Computed values

Calculations on the band of the skeletal bend at C bonded to Mo and O (mixed with the skeletal bend at Mo bonded to five C and four Cu; the 2nd highest in wavenumber of 3 such; 4 modes per cell) at the reacting site after the step Mo(CO)6 → Mo(CO)5* + CO* on bare Cu(111) (0.9 nm² cell) with r2SCAN+rVV10 (remark: the product may have lower forms) yield a share of the named motion in the band of 65 %.
Calculations on Pd on Ga's site in zinc-blende GaP (F-43m) (net spin 3 μB at charge 0 and 2 μB at charge -1) with r2SCAN (remark: the spin is unsure; from an extrapolated curve; such barriers missed their lab check, and real ones can be far lower) yield a classical capture barrier from the configuration-coordinate curves (electron capture at charge 0) of 2.09 eV and a classical capture barrier from the configuration-coordinate curves (hole capture at charge -1) of 0.35 eV.
With PBEsol, we obtain for the band of the S-H stretch of weakly hydrogen-bonded SH bonded to Ge (mixed with the S-H stretch of SH bonded to Ge; one mode per cell) at the reacting site before the step S-H* + Hf(NMe2)4 → S-Hf(NMe2)3* + HNMe2 on Ge(100)-(2×1), with one SH and one H on each dimer, and every SH on the same side of the row (1.3 nm² cell) a harmonic wavenumber of 2527 cm-1.
With HSE06, we obtain for O on P's site next to O on P's site in zinc-blende InP (F-43m) (charge +1, spin 1/2, about Cs symmetry, nucleus: P with 4 In at 2.56 to 2.63 Å, 4.46 Å from the atom with the most spin, mean of 2 alike) (remark: this charge is never the stable one; the isotropic part lacks core polarization) a principal ³¹P hyperfine value (smallest in size) of 30.3 MHz, a principal ³¹P hyperfine value (middle in size) of 30.5 MHz and a principal ³¹P hyperfine value (largest in size) of 46.3 MHz.
With r2SCAN on rescaled PBEsol geometries, we obtain for a free-standing 0.99 nm diameter [110] nanowire of Co (Fm-3m) (18 atoms per repeat, 300 K, current along the wire) (remark: not checked against measurements; a lower magnetic state may have been missed) a ballistic conductance (Fermi level shifted by -0.2 eV) of 12.8 G₀, a ballistic conductance (Fermi level shifted by -0.1 eV) of 12.8 G₀, a ballistic conductance (Fermi level shifted by +0.1 eV) of 13.4 G₀ and a ballistic conductance (Fermi level shifted by +0.2 eV) of 12.8 G₀.
With PBEsol on HSE06 geometries, we obtain for the Si_B-H_i associate in c-BN (charge +1, spin 1/2, about C3v symmetry, nucleus: N with 3 B at 1.56 to 1.59 Å and 1 Si at 1.70 Å, 1.97 Å from the atom with the most spin, mean of 3 alike) (remark: this charge is never the stable one) an isotropic ¹⁴N hyperfine coupling a of 12.9 MHz, an axial ¹⁴N hyperfine coupling b (A∥ = a + 2b) of 3.24 MHz, a quadrupole coupling eQVzz/h of ¹⁴N of -0.59 MHz and a net spin on the atom (in its Voronoi cell) of 0.053 electrons.
With r2SCAN with HSE06 band edges, we obtain for the point defect Cl_C in B4C (Cm) (at the 2a Wyckoff position with 4 B nearest neighbours, average distance 1.56 Å) (remark: an unsure finite-size correction; the host's gap may be too narrow) a transition level above valence band (+3/+2) of 1.79 eV and a transition level below conduction band (+3/+2) of 2.00 eV.
Calculations on a Zn atom (neighbours O at 1.95, 1.95 and 2.05 Å; H at 1.75 Å; nearest metal Zn at 2.86 Å; 1.75 Å from the defect) at interstitial H (charge -1; as H on metal; nearest metals Zn at 1.7 Å, Zn at 1.8 Å, Zn at 1.9 Å, Zn at 2.6 Å and Zn at 3.3 Å) in amorphous Ga-Zn oxide (Ga:Zn = 1:2) with HSE06 ΔSCF on r2SCAN geometries (remark: not checked against measurements; a learned potential made the glass; usually not the lowest form at this charge; without the cell's charged background, about 0.2 eV higher per unit of positive charge) yield a core-level Zn 2p binding-energy shift (relative to its element's mean in the defect-free film) of 0.40 eV.
Calculations on the removal of one surface atom as GaO(g) on clean GaAs(110) surface after uptake of 13.3 O atoms/nm² (surface area of 1.35 nm² per cell) with r2SCAN+rVV10 (remark: not checked against measurements; a rebuilt layer, which a real surface needn't reach; an upper bound) yield a removal energy (at the easiest site found, with any ligands taken from the surface) of 5.53 eV.
With RPBE on rescaled r2SCAN geometries, we obtain for interstitial I in NiSi (Pnma) (I takes a site of Si and pushes that atom out, under 1 bar of I2, if no compound forms) (remark: not checked against measurements; the lowest interstitial has a host atom off its site, which may take a high barrier to reach; the small cell strains the interstitial, raising its energy) a log10 of the solubility in I atoms per host atom (100 °C) of -93.6, a log10 of the solubility in I atoms per host atom (400 °C) of -54.0 and a log10 of the solubility in I atoms per host atom (800 °C) of -35.6.
With rev-vdW-DF2 with HSE06 band edges, we obtain for the point defect Bi_Hf in ordered Hf0.5Zr0.5O2 (P21) (atomically ordered alloy, each species in equilibrium with its pure elemental phase) (remark: not checked against measurements) a formation energy with Fermi level in mid gap of 7.52 eV and a most stable charge with Fermi level in mid gap of -1 e.
With HSE06 on r2SCAN geometries, we obtain for an O atom (bonded to 3 Ga; 3.40 Å from the defect) at interstitial H (charge +1; as a hydroxyl; nearest metals Ga at 2.4 Å, Ga at 2.5 Å, Zn at 2.8 Å, Zn at 2.8 Å and Ga at 3.0 Å) in amorphous GaZnO_x (Ga/Zn = 1/1) (remark: such values missed their lab check; a learned potential made the glass) a quadrupole coupling C_Q of ¹⁷O of 5.18 MHz.
Calculations on an ordered alloy with Sn substituting for 1 of 16 Ru atoms in Ru (P63/mmc) (charge-neutral Ru15Sn cell with P-6m2 symmetry, under [0001] uniaxial tensile stress, remaining stresses zero) with r2SCAN (remark: run without spin, though a magnetic state lies lower at the highest stress) yield a true tensile stress (at 11.2% tensile strain) of 31.4 GPa, a true tensile stress (at 12.5% tensile strain) of 31.1 GPa, a true tensile stress (at 15% tensile strain) of 30.6 GPa and a true tensile stress (at 17.5% tensile strain) of 29.1 GPa.
With BEEF-vdW on rev-vdW-DF2 geometries, we obtain for an ordered monolayer of the carboxylic acid C9H18O2 (R-COOH → RCOO* + ½ H2, R = octyl) on bare Ir(111) substrate (remark: not checked against measurements; a thicker slab probably binds a little more strongly; a small difference, which magnifies errors) a reaction energy per added molecule (on going from 3.93 to 4.49 per nm², negative if favourable) of -0.8 eV and a reaction energy per added molecule (on going from 4.49 to 5.24 per nm², negative if favourable) of -0.1 eV.
Calculations on a Zn atom (bonded to 4 O; 3.31 Å from the defect) at interstitial H (charge -1; as H on metal; nearest metals Ga at 1.6 Å, Zn at 2.7 Å, Ga at 3.1 Å, Ga at 3.2 Å and Zn at 3.3 Å) in amorphous mixed oxide of indium, gallium and zinc in the atomic proportions 1:4:1 with r2SCAN (remark: such values missed their lab check; a learned potential made the glass; usually not the lowest form at this charge) yield a quadrupole coupling C_Q of ⁶⁷Zn of 12.8 MHz and a field-gradient asymmetry η of 0.54.
With HSE06-D3(BJ)//r2SCAN+rVV10, we obtain for the reaction Zn* + Cl* + H2O(g) → Zn(OH)* + HCl(g) at a top Zn atom (originally bonded to 4 Cl) on δ-ZnCl2(100) (1.82 nm² cell) (remark: not checked against measurements) a reaction energy of the ligand's uptake of 0.50 eV.